First-principles data

wurtzite AlN [P63mc], Ge on Al's site next to Ge on Al's site, in its lowest form at each charge
functional: DFT-r2SCAN
remark: the pair may not be bound; not checked against measurements
lowest eigenvalue of the elastic dipole tensor in charge state +2, with the Fermi level at the VBM (positive for lattice expansion): -4.8 eV
elastic dipole tensor, middle principal component, q = +2, E$_{F}$ at VBM, positive if the defect expands the lattice: -4.7 eV
highest principal component of the elastic dipole tensor, P$_{max}$ (charge state +2, Fermi level at the valence band maximum, positive for expansion of the host): 15.4 eV

theta-aluminium oxide, C-for-O substitution next to an O vacancy (CO–VO), minimum-energy geometry along the jump path
functional: DFT-PBEsol
remark: a rival form or path lies close; not checked against measurements
lowest eigenvalue of the elastic dipole tensor in charge state -2, with the Fermi level at the VBM (positive for lattice expansion): 6.1 eV
elastic dipole tensor, middle principal component, q = -2, E$_{F}$ at VBM, positive if the defect expands the lattice: 7.9 eV
highest principal component of the elastic dipole tensor, P$_{max}$ (charge state -2, Fermi level at the valence band maximum, positive for expansion of the host): 14.4 eV

rhombohedral lanthanum aluminum oxide [R$\bar{3}$c], Sc-for-Al substitution (ScAl), lowest-energy structure taken separately for each charge
functional: DFT-r2SCAN
remark: rough, as the host's stress is far from linear; not checked against measurements
lowest principal elastic dipole moment at charge 0 (positive sign: defect expands the lattice): 14.3 eV
median of the three elastic dipole tensor eigenvalues for the defect with charge 0 (positive when the crystal tends to expand): 16.4 eV
maximum eigenvalue of the elastic dipole tensor P$_{ij}$ for q = 0 (positive = expansive): 16.4 eV

hafnium zirconate [Pc], Sc-for-Hf substitution next to a Sc-for-Hf substitution (ScHf–ScHf), alloy with ordered site occupancies, energetically preferred defect structure taken separately for each charge
functional: DFT-HSE06
remark: not checked against measurements
lowest principal elastic dipole moment at charge 0 (positive sign: defect expands the lattice): -1.8 eV
median of the three elastic dipole tensor eigenvalues for the defect with charge 0 (positive when the crystal tends to expand): 6.7 eV
maximum eigenvalue of the elastic dipole tensor P$_{ij}$ for q = 0 (positive = expansive): 10.2 eV

germanium-I, substitutional Al atom next to a substitutional Bi atom (AlGe–BiGe), lowest-energy structure taken separately for each charge
functional: DFT-r2SCAN
lowest principal elastic dipole moment at charge 0 (positive sign: defect expands the lattice): 7.8 eV
median of the three elastic dipole tensor eigenvalues for the defect with charge 0 (positive when the crystal tends to expand): 8.4 eV
maximum eigenvalue of the elastic dipole tensor P$_{ij}$ for q = 0 (positive = expansive): 8.4 eV

zirconium(IV) silicate [I4$_{1}$/amd], Mn at an interstitial site (Mn$_{i}$), minimum-energy geometry along the jump path
functional: DFT-HSE06
remark: the supercell may bias an open shell's anisotropy; not checked against measurements
lowest principal elastic dipole moment at charge 0 (positive sign: defect expands the lattice): 13.8 eV
median of the three elastic dipole tensor eigenvalues for the defect with charge 0 (positive when the crystal tends to expand): 20.1 eV
maximum eigenvalue of the elastic dipole tensor P$_{ij}$ for q = 0 (positive = expansive): 23.6 eV

HfSiO4 [I41/amd], Si on Hf's site next to a vacancy of O, in its lowest form at each charge
functional: DFT-r2SCAN
remark: the supercell may bias an open shell's anisotropy; not checked against measurements
lowest eigenvalue of the elastic dipole tensor in charge state -1, with the Fermi level at the VBM (positive for lattice expansion): -5.1 eV
elastic dipole tensor, middle principal component, q = -1, E$_{F}$ at VBM, positive if the defect expands the lattice: 1.1 eV
highest principal component of the elastic dipole tensor, P$_{max}$ (charge state -1, Fermi level at the valence band maximum, positive for expansion of the host): 1.4 eV

monoclinic hafnium dioxide, Si-for-Hf substitution next to a Si-for-Hf substitution (SiHf–SiHf), lowest-energy structure taken separately for each charge
functional: DFT-HSE06
remark: not checked against measurements
lowest eigenvalue of the elastic dipole tensor in charge state -2, with the Fermi level at the VBM (positive for lattice expansion): -11.5 eV
elastic dipole tensor, middle principal component, q = -2, E$_{F}$ at VBM, positive if the defect expands the lattice: 9.6 eV
highest principal component of the elastic dipole tensor, P$_{max}$ (charge state -2, Fermi level at the valence band maximum, positive for expansion of the host): 13.5 eV

zinc-blende ZnS [F-43m], interstitial La, in the lowest form on its migration path
functional: DFT-r2SCAN
remark: not checked against measurements
lowest eigenvalue of the elastic dipole tensor in charge state +3, with the Fermi level at the VBM (positive for lattice expansion): 14.5 eV
elastic dipole tensor, middle principal component, q = +3, E$_{F}$ at VBM, positive if the defect expands the lattice: 27.1 eV
highest principal component of the elastic dipole tensor, P$_{max}$ (charge state +3, Fermi level at the valence band maximum, positive for expansion of the host): 27.2 eV

monoclinic gallia, Si-for-Ga substitution next to a Zn-for-Ga substitution (SiGa–ZnGa), lowest-energy structure taken separately for each charge
functional: DD-r2SCAN
remark: the supercell may bias an open shell's anisotropy; not checked against measurements
lowest eigenvalue of the elastic dipole tensor in charge state +1, with the Fermi level at the VBM (positive for lattice expansion): -3.3 eV
elastic dipole tensor, middle principal component, q = +1, E$_{F}$ at VBM, positive if the defect expands the lattice: -0.9 eV
highest principal component of the elastic dipole tensor, P$_{max}$ (charge state +1, Fermi level at the valence band maximum, positive for expansion of the host): 1.6 eV

diamond cubic elemental silicon [Fd$\bar{3}$m], substitutional S atom next to C at an interstitial site (S$_{Si}$–C$_{i}$), lowest-energy structure taken separately for each charge
functional: DFT-r2SCAN
lowest eigenvalue of the elastic dipole tensor in charge state +1, with the Fermi level at the VBM (positive for lattice expansion): -3.8 eV
elastic dipole tensor, middle principal component, q = +1, E$_{F}$ at VBM, positive if the defect expands the lattice: 0.7 eV
highest principal component of the elastic dipole tensor, P$_{max}$ (charge state +1, Fermi level at the valence band maximum, positive for expansion of the host): 14.4 eV

anatase TiO2 [I41/amd], interstitial S, in the lowest form on its migration path
functional: DFT-PBEsol
remark: not checked against measurements
lowest eigenvalue of the elastic dipole tensor in charge state +2, with the Fermi level at the VBM (positive for lattice expansion): 9.7 eV
elastic dipole tensor, middle principal component, q = +2, E$_{F}$ at VBM, positive if the defect expands the lattice: 17.8 eV
highest principal component of the elastic dipole tensor, P$_{max}$ (charge state +2, Fermi level at the valence band maximum, positive for expansion of the host): 20.5 eV

α-quartz SiO2 [P3221], Hf on Si's site next to Hf on Si's site, in its lowest form at each charge
functional: DFT-HSE06
remark: the supercell may bias an open shell's anisotropy; depends on the cell's size; not checked against measurements
lowest eigenvalue of the elastic dipole tensor in charge state +1, with the Fermi level at the VBM (positive for lattice expansion): -3.6 eV
elastic dipole tensor, middle principal component, q = +1, E$_{F}$ at VBM, positive if the defect expands the lattice: 1.8 eV
highest principal component of the elastic dipole tensor, P$_{max}$ (charge state +1, Fermi level at the valence band maximum, positive for expansion of the host): 12.6 eV

rutile SnO2 [P42/mnm], In on Sn's site next to Sb on Sn's site, in its lowest form at each charge
functional: HSEsol
remark: the supercell may bias an open shell's anisotropy; not checked against measurements
lowest eigenvalue of the elastic dipole tensor in charge state +1, with the Fermi level at the VBM (positive for lattice expansion): -2.3 eV
elastic dipole tensor, middle principal component, q = +1, E$_{F}$ at VBM, positive if the defect expands the lattice: 3.9 eV
highest principal component of the elastic dipole tensor, P$_{max}$ (charge state +1, Fermi level at the valence band maximum, positive for expansion of the host): 7.4 eV

wurtzite gallium mononitride [P6$_{3}$mc], As-for-N substitution next to a Zn-for-Ga substitution (AsN–ZnGa), lowest-energy structure taken separately for each charge
functional: DFT-HSE06
remark: not checked against measurements
lowest principal elastic dipole moment at charge 0 (positive sign: defect expands the lattice): 16.4 eV
median of the three elastic dipole tensor eigenvalues for the defect with charge 0 (positive when the crystal tends to expand): 23.1 eV
maximum eigenvalue of the elastic dipole tensor P$_{ij}$ for q = 0 (positive = expansive): 24.5 eV

B4 zinc monoxide, Pb-for-Zn substitution (PbZn), lowest-energy structure taken separately for each charge
functional: DFT-HSE06
remark: not checked against measurements
lowest principal elastic dipole moment at charge 0 (positive sign: defect expands the lattice): 12.3 eV
median of the three elastic dipole tensor eigenvalues for the defect with charge 0 (positive when the crystal tends to expand): 12.3 eV
maximum eigenvalue of the elastic dipole tensor P$_{ij}$ for q = 0 (positive = expansive): 13.1 eV